{"formula": "MgGeTeO6", "sg": "P42nm", "xc": "r2SCAN meta-GGA", "mass density [g/cm³]": 5.75, "energy above the lowest-energy combination of other phases [meV atom⁻¹]": 6, "cohesive energy [eV atom⁻¹]": 4.55}
{"formula": "Ba3CdGa", "sg": "Cmcm", "xc": "r2SCAN+rVV10", "mass density [g/cm³]": 4.63, "energy above the lowest-energy combination of other phases [meV atom⁻¹]": 43, "cohesive energy [eV atom⁻¹]": 2.52, "total density of states (TDOS) at EF [per eV per atom]": 0.80}
{"formula": "TcGe63", "sg": "P-43m", "xc": "r2SCAN meta-GGA", "mass density [g/cm³]": 5.31, "energy above the lowest-energy combination of other phases [meV atom⁻¹]": 43, "cohesive energy [eV atom⁻¹]": 3.88, "total density of states (TDOS) at EF [per eV per atom]": 0.00}
{"formula": "ZrP2O6F2", "sg": "P-3m1", "xc": "r2SCAN meta-GGA", "mass density [g/cm³]": 3.04, "energy above the lowest-energy combination of other phases [meV atom⁻¹]": -28, "cohesive energy [eV atom⁻¹]": 5.78}
{"formula": "spinel Co2GeO4", "xc": "r2SCAN meta-GGA", "mass density [g/cm³]": 5.88, "cohesive energy [eV atom⁻¹]": 4.96}
{"formula": "PbMo6S8 Chevrel phase", "xc": "r2SCAN meta-GGA", "mass density [g/cm³]": 5.99, "energy above the lowest-energy combination of other phases [meV atom⁻¹]": -14, "cohesive energy [eV atom⁻¹]": 4.81, "total density of states (TDOS) at EF [per eV per atom]": 0.54, "experiment": "density 6.18 g/cm³ (Chevrel)"}
{"formula": "SrSn2O3", "sg": "Pnma", "xc": "r2SCAN meta-GGA", "mass density [g/cm³]": 5.52, "energy above the lowest-energy combination of other phases [meV atom⁻¹]": 173, "cohesive energy [eV atom⁻¹]": 4.67}
{"formula": "MgC2", "sg": "P42/mnm", "xc": "r2SCAN+rVV10", "mass density [g/cm³]": 2.12, "energy above the lowest-energy combination of other phases [meV atom⁻¹]": 313, "cohesive energy [eV atom⁻¹]": 5.43, "experiment": "density 2.1 g/cm³ (tetragonal)"}
{"formula": "Ca8La8Co7RhNb8O48", "sg": "P1", "xc": "r2SCAN+U", "mass density [g/cm³]": 5.76, "energy above the lowest-energy combination of other phases [meV atom⁻¹]": 15}
{"formula": "Ca2NbO4Cl", "sg": "Pbcm", "xc": "r2SCAN meta-GGA", "mass density [g/cm³]": 3.41, "energy above the lowest-energy combination of other phases [meV atom⁻¹]": 58, "cohesive energy [eV atom⁻¹]": 5.98}
{"formula": "CaCu4P2", "sg": "P42/mnm", "xc": "r2SCAN meta-GGA", "mass density [g/cm³]": 5.97, "energy above the lowest-energy combination of other phases [meV atom⁻¹]": -25, "cohesive energy [eV atom⁻¹]": 4.01, "total density of states (TDOS) at EF [per eV per atom]": 0.16}
{"formula": "CaY3Mg8", "sg": "P3m1", "xc": "r2SCAN meta-GGA", "mass density [g/cm³]": 2.62, "energy above the lowest-energy combination of other phases [meV atom⁻¹]": 8, "cohesive energy [eV atom⁻¹]": 2.46, "total density of states (TDOS) at EF [per eV per atom]": 0.76}